Computed values

Task: estimate the PBEsol result for α-PbO2-type TiO2 with 4 P for Ti and 1 Ti vacancy in 12 formula units (lowest arrangement found, stress-free) (remark: the same calculation in r2SCAN+rVV10 missed its lab check; the rutile cell is partly reconstructed; the α-PbO2-type cell is probably only metastable; the α-PbO2-type cell is partly reconstructed; these methods wrongly put other TiO2 phases below rutile; the α-PbO2-type cell's phonons weren't tested).
Answer: total energy referenced to the rutile polymorph 166.5 meV per formula unit

Q: What does HSE06 ΔSCF give for an O atom (bonded to 3 Al at 1.78 to 1.84 Å; 2.4 Å from the defect's centre; 5.3 Å into the amorphous Al2O3 from the other interface) at an O vacancy (charge 0; 5.1 Å into the amorphous Al2O3 from the interface) in a stack of amorphous Al2O3 film on amorphous InGaZnO4 (remark: atoms' shifts narrowly missed their lab check; one small model of the interface)?
A: The O 1s chemical shift from the average binding energy in the bulk-like region of the amorphous Al2O3 in the absence of the defect is 0.06 eV.

Q: What does rev-vdW-DF2 give for the Langmuir–Hinshelwood step WO2Cl2* + Si(CH3)3* → WO2Cl* + SiCl(CH3)3* on W(110) (remark: this method missed its lab check; a pose with a barely broken bond is lower; an earlier saddle may be higher)?
A: The transition-state energy relative to the separately adsorbed reactants is 1.71 eV.

Task: estimate the r2SCAN+rVV10//rev-vdW-DF2 result for the reaction NH3* + Cl* → NH2* + HCl* on Al/Ru-terminated RuAl(110) (remark: the same calculation in rev-vdW-DF2 missed its lab check; the slab's lower magnetic state isn't used).
Answer: transition-state energy relative to the separately adsorbed reactants 1.72 eV

Q: What does r2SCAN on HSE06 geometries give for F on O's site next to In on Hf's site in monoclinic HfO2 in P21/c (charge +1, spin 1/2, on the O site with 3 Hf at a mean 2.08 Å, about C1 symmetry, nucleus: O with 2 Hf at 2.04 to 2.10 Å and 1 In at 2.09 Å, 2.81 Å from the atom with the most spin)?
A: The nuclear quadrupole coupling constant of ¹⁷O is -2.15 MHz and the Voronoi spin population of the atom is 0.047 electrons.

Task: estimate the ωB97M-V//ωB97X-D3(BJ) result for gaseous Co(SiH3)(CO) (name: carbonyl(silyl)cobalt) (remark: not checked against measurements; spin-contaminated).
Answer: adiabatic ionisation energy to the rearranged cation 7.52 eV

Task: estimate the r2SCAN+rVV10 result for diamond(111), with one H on each top C atom, after adsorbing 1.1 HCl per nm² (surface unit cell of 0.88 nm²) (remark: a rebuilt layer, which a real surface needn't reach; from a provisional projection).
Answer: average ICOHP of the H-C bonds for added H coordinated to 1 C -10.28 eV and ⟨ICOBI⟩(H–C), added H, CN_C = 1 0.85

Q: What does HSE06 give for a chromium dopant on a tantalum site (Cr_Ta) in Aurivillius-phase strontium bismuth tantalum oxide in Cmc21, No. 36 (remark: less sure for a partly filled d or f shell; a charge may not be stable; the host's gap is unsure; this method missed its lab check)?
A: The ε(0/-) − E_v is 1.34 eV, the E_c − ε(0/-) is 2.42 eV, the ε(-/2-) − E_v is 1.53 eV and the E_c − ε(-/2-) is 2.23 eV.

Task: estimate the G0W0 from r2SCAN + r2SCAN+rVV10 relaxation energies result for a bismuth dopant on a sulfur site (Bi_S) in stibnite diantimony trisulfide in Pnma, No. 62 (4c Wyckoff site, 3 Sb neighbors, mean distance 2.75 Å) (remark: spin-orbit coupling matters here, and is left out; a lower state may be missing; not converged with the cell's size; not checked against measurements).
Answer: ε(+/-) − E_v 1.14 eV

Task: estimate the r2SCAN+rVV10 result for one S atom on freestanding h-BN monolayer with a 4-atom nanopore (one B and its 3 nearest neighbours missing) (remark: barely checked against measurements).
Answer: E_ads at the preferred site (vs. isolated atom, > 0 if bound) 5.53 eV and relative stability vs an adatom on the pristine sheet at the deepest site (negative = more stable) -4.79 eV

Q: What does r²SCAN give for an O atom (bonded to 1 In, 1 Ga and 1 Zn; 2.64 Å from the defect) at an O vacancy holding one H (charge +1; as H on metal; the missing O was bonded to 1 In and 2 Ga; nearest metals Ga at 1.9 Å, In at 2.1 Å, Ga at 2.4 Å, Zn at 2.8 Å and In at 3.6 Å) in amorphous In-Ga-Zn oxide (In:Ga:Zn = 1:2:1) (remark: not checked against measurements; a learned potential made the glass; without the cell's charged background, about 0.2 eV higher per unit of positive charge; with the core hole its sign may differ)?
A: The initial-state oxygen 1s core-electron binding energy minus its mean value in the film without defects is 0.30 eV and the defect-induced initial-state shift in the O 1s binding energy of the same atom is 0.20 eV.

Task: estimate the LAK on r2SCAN geometries result for an In atom (bonded to 5 O; 2.66 Å from the defect) at an O vacancy (charge +2; the missing O was bonded to 4 In; nearest metals In at 2.0 Å, In at 2.6 Å, In at 2.6 Å, In at 2.7 Å and In at 3.6 Å) in amorphous In-Ga-Zn oxide (In:Ga:Zn = 4:1:1) (remark: such values missed their lab check, which had only other elements; a learned potential made the glass; includes a lasting rearrangement of the glass).
Answer: nuclear quadrupole interaction constant C_Q(¹¹⁵In) 111 MHz

Q: What does r2SCAN with half a core hole give for an O atom (neighbours Ga at 1.82 Å (which has 4 O), Ga at 1.87 Å (4 O), Ga at 2.19 Å (5 O); 2.62 Å from the defect) at an O vacancy (charge +2; the missing O was bonded to 2 Ga and 1 Zn; nearest metals Ga at 1.6 Å, Ga at 2.4 Å, Zn at 2.7 Å, Ga at 3.0 Å and Ga at 3.5 Å) in amorphous mixed oxide of indium, gallium and zinc in the atomic proportions 1:4:1 (spectrum broadened by 1 eV, photon energies calibrated using the experimental ZnO peak) (remark: not checked against measurements; a learned potential made the glass; includes a lasting rearrangement of the glass)?
A: The O K-edge XANES peak height (absolute cross section, peak 1 of 3) is 0.96 Mb, the absolute height of the 2nd of 3 peaks in the oxygen K-edge absorption spectrum is 1.15 Mb and the O K-edge NEXAFS cross section at the 3rd of 3 maxima is 0.83 Mb.

Task: estimate the HSE06 on r2SCAN geometries result for a Ga atom (bonded to 4 O; 3.77 Å from the defect) at interstitial H (charge +1; as a hydroxyl; nearest metals Ga at 2.4 Å, Ga at 2.5 Å, Ga at 2.7 Å, Ga at 3.1 Å and Ga at 3.4 Å) in amorphous Ga-Zn oxide (Ga:Zn = 5:1) (remark: such values missed their lab check; a learned potential made the glass; includes a lasting rearrangement of the glass).
Answer: NQCC C_Q for Ga-71 13.7 MHz

Q: What does r²SCAN give for Ga on Sn's site next to interstitial H in rutile SnO2 in P42/mnm (charge 0, Cs symmetry, local vibrational mode: the 4th highest of 4, mostly of atoms other than the defect's H, in a phonon gap) (remark: its lab check passed, but had no case like this)?
A: The harmonic frequency is 429 cm-1 and the harmonic wavenumber after ¹⁶O → ¹⁸O isotopic substitution of one oxygen atom 0.98 Å from the defect's hydrogen is 416 cm-1.

Task: estimate the r²SCAN result for carbon substituted for silicon near the interface of SiO2 with the (11-20) face of 4H-SiC (Δz = 2.3 Å into 4H-SiC from interface 1) (remark: one site in one model; shallow levels aren't counted).
Answer: stable net charge throughout the forbidden gap of the 4H polytype of SiC 0.00 e